compound & symmetry & system & functional & result \\
\hline
WMo$_2$Ni$_2$ & I4mm & -2.4% [001] uniaxial strain & r²SCAN & electronic DOS in a window of about ±0.2 eV centered on the Fermi energy 0.304 states/eV per atom; energy difference ΔE with respect to the unstrained lattice 10.40 meV atom⁻¹; σ (uniaxial, tension positive) -10.29 GPa \\
Cr2 N4 Nb1 W1 & P3m1 & +1.6% biaxial strain in the (0001) plane, other dimensions held & GGA-PBEsol & electronic DOS in a window of about ±0.2 eV centered on the Fermi energy 0.438 states/eV per atom; energy difference ΔE with respect to the unstrained lattice 10.63 meV atom⁻¹; average of the two in-plane principal stresses (tension taken as positive) 9.734 GPa \\
AgScSe2 & P3m1 & - & GGA-PBEsol & lowest zone-center optical phonon frequency (negative if imaginary) 58.95 cm⁻¹ \\
Ta$_3$W$_2$Mo & Cmmm & - & GGA-PBEsol & ΔH$_f$ -0.13 eV per atom \\